{"compound": "one adsorbed Ir atom on the bare (110) surface of InAs", "method": "r²SCAN+rVV10", "remark": "probably depends on the cell's size", "nearest-neighbor As distance at the saddle point of the minimum-barrier hop [Å]": 2.33, "transition-state height above the clean surface's topmost atom, for the lowest-barrier hop [Å]": -0.59, "net Bader charge at the saddle point of the lowest-energy hopping path [e]": -0.61, "unsigned Hirshfeld spin moment of the adatom in the transition state for the easiest hop [Bohr magnetons]": 0.52}
{"compound": "organosilicate glass (SiCOH) with one methyl group to each Si (modelled as Si22C22O33H66)", "system": "reaction Si-CH3 + HF → Si-F + CH4 of one molecule with one Si-CH3 bond, at one 1.84 Å bond picked as typical, with the attacked Si bonded to 3 O and 1 C, and the leaving C to 3 H and 1 Si at angles of 110°, 111° and 113° to the bond", "method": "r²SCAN+rVV10", "remark": "this method missed its lab check on reaction energies; the glass is a bond-switching model", "final-state energy relative to the free reactant molecule and pristine glass (by-product in the gas phase, negative if exoergic) [eV]": -1.58}
{"compound": "elementary step *AlF + *H → *Al + *HF over Mo(110)", "method": "optB88-vdW//rev-vdW-DF2", "remark": "this method puts whole depositions too far uphill", "reaction energy for separately adsorbed reactants and products [eV]": 2.39}
{"compound": "oxygen–nickel neutral-atom pair in isolation", "system": "lowest state found, impact parameter b = 0, vs. Ecm", "method": "scalar-relativistic Hartree-Fock", "remark": "not checked against measurements", "closest-approach distance at 3000 eV [Å]": 0.2392}
{"compound": "bare α-Al2O3(0001)", "system": "recoil ejection of O from the surface, kick along the outward normal to the O atom, which has 3 O-Al bonds to the surface and lies 0.14 Å below the highest atom, 1.37 nm² cell at 0 K, one trajectory after a recoil of 14.14 eV", "method": "r²SCAN molecular dynamics", "restoring force on O at 39.6 fs [eV/Å]": 1.66, "restoring force on O at 47.93 fs [eV/Å]": 1.23, "restoring force on O at 58.55 fs [eV/Å]": 0.75, "restoring force on O at 69.98 fs [eV/Å]": 0.42, "restoring force on O at 81.94 fs [eV/Å]": 0.26}
{"compound": "a-SiO2 (4.1 OH/nm²)", "system": "reaction O-[C3H9Si]* + HfCp2Cl2 → O-Hf(C5H5)2Cl* + [C3H9Si]Cl (HfCp2Cl2 = dichlorobis(cyclopentadienyl)hafnium) at a full inhibitor layer of (dimethylamino)trimethylsilane (bound by SiMe3(NMe2) + H* → SiC3H9* + C2H7N; 2.8 per nm²), less one molecule per cell,, surface cell area 1.45 nm², p = 10 Pa", "method": "transition-state theory on optB88-vdW//r²SCAN+rVV10", "remark": "not checked against measurements; a higher saddle may lie on the way; one patch of a glass that a learned potential made; the slab has a lower form; with estimated vibrations", "log10 of the net turnover frequency in s⁻¹ at 150 °C, neglecting competing reactions": -26.7, "log10 of the net turnover frequency in s⁻¹ at 250 °C, neglecting competing reactions": -22.0, "log10 of the net turnover frequency in s⁻¹ at 350 °C, neglecting competing reactions": -18.8}
{"compound": "silicon-I", "system": "S_Si-As_Si pair, charge +1, atom: Si with 1 S at 2.27 Å and 3 Si at 2.33 to 2.37 Å, 2.3 Å from the defect", "method": "HSE06 ΔSCF on r²SCAN geometries", "remark": "such values missed their lab check; one k-point can split like atoms by about 0.3 eV; the frozen core may make Si's shifts 10 to 20% too large", "Si 2p BE shift vs. pristine crystal [eV]": 1.24}
{"compound": "zinc-blende gallium arsenide", "system": "H_i-H_i pair, ground-state configuration in each charge state", "method": "HSE06", "P_min (q = 0), lowest principal value of the elastic dipole tensor Pij (P > 0 for expansion) [eV]": 2.2, "median of the three elastic dipole tensor eigenvalues for the defect with charge 0 (positive when the crystal tends to expand) [eV]": 2.8, "maximum eigenvalue of the elastic dipole tensor Pij for q = 0 (positive = expansive) [eV]": 2.8}
{"compound": "gas-phase EI fragmentation pathway MoCl2Br2 + e⁻ → MoCl2Br + Br⁺ + 2e⁻", "method": "CCSD(T)//ωB97X-D3(BJ)", "remark": "not checked against measurements; some of this molecule's thresholds have a large triples correction", "thermochemical onset at 0 K [eV]": 14.44}
{"compound": "wurtzite ZnO", "space_group": "P63mc", "system": "Sn on Zn's site next to a vacancy of O, charge +2, atom: Sn with 3 O at 2.06 to 2.07 Å, part of the defect", "method": "HSE06 ΔSCF on r²SCAN geometries", "remark": "such values missed their lab check, which had only other elements", "Sn 3d binding energy minus that of tin substituting for zinc in charge state +2 [eV]": -1.01}
{"compound": "reaction Ni(dmap)* → Ni(CH3N(CH3)CHCH(CH3)O)* + H* on Ni/Si-terminated NiSi(111)", "system": "dmap: 1-dimethylamino-2-propoxide", "method": "r²SCAN+rVV10//rev-vdW-DF2", "remark": "the same calculation in rev-vdW-DF2 missed its lab check", "activation energy (Ea) relative to the adsorbed reactant state [eV]": 1.57}
{"compound": "a 3-atom Ir cluster on bare TiC(100)", "system": "lowest form found, unreacted with the surface", "method": "RPBE", "remark": "the same calculation in r2SCAN+rVV10 missed its lab check", "average adatom–adatom binding energy per atom of the cluster, isolated-adatom reference (positive = attractive) [eV]": 0.80, "ΔE per atom relative to bulk metal [eV]": 1.34, "mean adsorption energy per atom relative to free atoms (positive = exothermic) [eV]": 5.18}
{"compound": "wurtzite GaN with 25% Mg and 25% Ti on the cation sublattice", "system": "fully relaxed, single Ga24Mg12Ti12N48 SQS", "method": "PBEsol", "remark": "not checked against measurements", "k_t² [%]": 6.2}
{"compound": "diamond-cubic germanium", "space_group": "Fd-3m, #227", "system": "Ir_Ge, net magnetization 0 μB (q = +1), 1 μB (q = 0)", "method": "HISS", "remark": "such values missed their lab check", "E_rel (q = +1, from the q = 0 geometry) [eV]": 0.14, "dimensionless Huang–Rhys coupling constant S for the defect relaxing in charge state +1 from its charge 0 geometry": 12, "effective vibrational energy ħΩ of the charge +1 state along the +1/0 configuration coordinate [meV]": 12, "E_rel (q = 0, from the q = +1 geometry) [eV]": 0.12, "dimensionless Huang–Rhys coupling constant S for the defect relaxing in charge state 0 from its charge +1 geometry": 10, "effective vibrational energy ħΩ of the charge 0 state along the +1/0 configuration coordinate [meV]": 12}
{"compound": "surface-fluorinated bixbyite In2O3(111) (F coverage: 3.4 atoms/nm²)", "system": "reaction In* + 3 F* + Hacac(g) → In vacancy + InF2(acac)(g) + HF(g) at a top In atom (originally bonded to 3 O and 3 F), periodic surface cell, 1.78 nm² in area", "method": "r²SCAN+rVV10", "remark": "this method missed its lab check on which materials etch", "energy of the overall reaction per atom removed [eV]": 5.70}
{"compound": "amorphous 1:1:2 indium-gallium-zinc oxide", "system": "Zn atom (bonded to 5 O; 2.87 Å from the defect) at interstitial H (charge +1; as a hydroxyl; nearest metals Zn at 2.3 Å, Ga at 2.4 Å, Ga at 2.7 Å, Zn at 2.9 Å and Zn at 3.1 Å)", "method": "LAK on r²SCAN geometries", "remark": "such values missed their lab check; a learned potential made the glass; includes a lasting rearrangement of the glass", "⁶⁷Zn NQCC (C_Q) [MHz]": 33.2}
{"compound": "hexagonal lanthanum oxide", "space_group": "P-3m1, #164", "system": "S_O, site 1a, first shell 6 × La and 6 × O at 2.94 Å on average, μi = μi(elemental)", "method": "rev-vdW-DF2 with HSE06 band edges", "remark": "not checked against measurements", "midgap formation energy [eV]": 2.26, "favored charge state for the Fermi level at the gap center [e]": 0.00}
{"compound": "HCHO* → CH2* + O* step on the Si-terminated RhSi(011) slab (MnP prototype, axes b < a < c)", "method": "harmonic transition-state theory on r²SCAN+rVV10//rev-vdW-DF2", "remark": "the same calculation in rev-vdW-DF2 missed its lab check on barriers", "lg(k_fwd/s⁻¹) at 200 °C": -0.5, "lg(k_fwd/s⁻¹) at 300 °C": 1.9, "lg(k_fwd/s⁻¹) at 400 °C": 3.6, "log10(k_rev/s⁻¹) at 300 °C, per site at unit coverages": 4.6, "base-10 logarithm of the reactive sticking coefficient at 300 °C": -0.2}
{"compound": "the aqueous cleavage of the Si-Sn bond of SiH3-SnH3 (a cluster model of SiGeSn) by HF", "system": "3 further explicit waters, etchant at 1 mol/L, associative path", "method": "ωB97M-V/SMD//B3LYP-D4", "remark": "this method missed its lab check", "complexation free energy at 25 °C (reactant complex minus separated reactants) [kJ/mol]": 31.0, "free energy of TS1 with respect to the isolated reactants at 25 °C (Si–F formation with 2 H transfers) [kJ/mol]": 66.4, "G_rel of the 1st intermediate (adduct, T = 25 °C, referenced to separated reactants) [kJ/mol]": 65.8, "Gibbs free energy of the second intermediate (bond cleaved, new group on the central atom) relative to the separated reactants at 25 °C [kJ/mol]": 61.8, "Gibbs free energy of TS3 (2 H transfers) relative to the separated reactants at 25 °C [kJ/mol]": 65.8, "free energy of the product complex with respect to the isolated reactants at 25 °C [kJ/mol]": -39.5}
{"compound": "NO adsorbed on Si-terminated tetragonal WSi2(112)", "method": "rev-vdW-DF2", "remark": "the surface itself rearranges", "shortest N–Si bond length between adsorbate and surface [Å]": 1.76, "shortest O–Si bond length between adsorbate and surface [Å]": 1.73, "length of the N–O bond in the adsorbed state [Å]": 1.46}
{"compound": "zirconium(IV) nitride", "space_group": "Pnma, #62", "method": "rev-vdW-DF2", "remark": "not checked against measurements", "harmonic formation free energy at 200 °C relative to solid Zr and gaseous N2 at 1 bar [eV atom⁻¹]": -1.460, "harmonic formation free energy at 300 °C relative to solid Zr and gaseous N2 at 1 bar [eV atom⁻¹]": -1.406, "harmonic formation free energy at 400 °C relative to solid Zr and gaseous N2 at 1 bar [eV atom⁻¹]": -1.353}
{"compound": "gas-phase abstraction Co(tmeda)Cl2 + CH3 → Co(CH3N(CH3)CH2CHN(CH3)CH3)Cl2 + CH4", "system": "tmeda: tetramethylethylenediamine", "method": "transition-state theory with Eckart tunneling on PBE0-D3(BJ)//ωB97X-D3(BJ)", "remark": "not checked against measurements; spin-contaminated", "log10 of the bimolecular rate constant in cm³/(molecule·s) at 100 °C (high-pressure limit)": -16.3, "log10 of the bimolecular rate constant in cm³/(molecule·s) at 200 °C (high-pressure limit)": -15.7, "log10 of the bimolecular rate constant in cm³/(molecule·s) at 300 °C (high-pressure limit)": -15.3, "log10 of the bimolecular rate constant in cm³/(molecule·s) at 400 °C (high-pressure limit)": -15.0}
{"compound": "amorphous In-Zn oxide (In:Zn = 1:5)", "system": "In atom (neighbours O at 2.09, 2.13, 2.16, 2.18 and 2.21 Å; nearest metal Zn at 2.97 Å; 4.91 Å from the defect) at an O vacancy (charge +1; the missing O was bonded to 1 In and 4 Zn; nearest metals Zn at 2.0 Å, Zn at 2.0 Å, Zn at 2.0 Å, In at 2.5 Å and Zn at 2.7 Å)", "method": "r²SCAN", "remark": "not checked against measurements; a learned potential made the glass; it may ionize in a larger cell; this method's Ga and In couplings were 30 to 70% too small in two measured radicals; the isotropic part lacks core polarization; this form is never the stable one in HSE06", "¹¹⁵In isotropic hyperfine coupling constant [MHz]": 64.1, "smallest-magnitude principal value of the ¹¹⁵In hyperfine tensor [MHz]": 63.3, "A_mid(¹¹⁵In) (hyperfine principal value of intermediate magnitude) [MHz]": 63.6, "¹¹⁵In hyperfine interaction along the principal axis of strongest coupling [MHz]": 65.4}
{"compound": "reaction IrCl(CO)3(g) + 1/2 SiH(CH3)3(g) → Ir(s) + 1/2 SiCl(CH3)3(g) + 3 CO(g) + 1/2 HCl(g)", "method": "ωB97M-V with measured sublimation enthalpies", "remark": "this method missed its lab check", "ΔH(298 K) of reaction [eV]": 0.51}